Calculated properties

Tetrakis(dimethylamido)zirconium adsorbed on a full inhibitor layer of butanethiol (bound by BuSH → C4H9* + S* + ½ H2; 2.7 per nm²) on bare tungsten(110) (lateral cell area: 1.48 nm²) was studied in optB88-vdW//r2SCAN+rVV10 (remark: not checked against measurements), where its adsorption energy for molecular (undissociated) adsorption, negative if favorable equals -0.97 eV. gaseous WH2F4 (name: tetrafluorodihydridotungsten) was studied in ωB97M-V//ωB97X-D3(BJ) (remark: not checked against measurements), where its ionization energy without geometry relaxation equals 11.99 eV, its adiabatic ionization energy (rearranged cation) equals 8.76 eV, its E(neutral) − E(anion) with both at the neutral equilibrium geometry equals 2.09 eV, its EA_ad equals 2.65 eV and its vertical detachment energy of the anion equals 3.21 eV. Within r²SCAN, slip by [1-10] on (112) in Al₃Ti [I4/mmm, #139] (slip between atomic layers separated by 2.29 Å) (remark: not checked against measurements) is found to have an unstable stacking-fault energy, also relaxed sideways of 735 mJ/m² and a normalised shear displacement at the peak of the γ-line, relaxed laterally and along the normal of 0.65. Within HSE06 on r2SCAN geometries, a Ga atom (bonded to 4 O; 3.24 Å from the defect) at interstitial H (charge -1; as H on metal; nearest metals Ga at 1.6 Å, Ga at 2.5 Å, Ga at 2.5 Å, In at 2.9 Å and Ga at 3.2 Å) in a-InGaO (In:Ga = 1:1) (remark: such values missed their lab check; a learned potential made the glass; usually not the lowest form at this charge; the sign means little, as η is near 1) is found to have a ⁷¹Ga quadrupolar coupling constant C_Q of 31.9 MHz.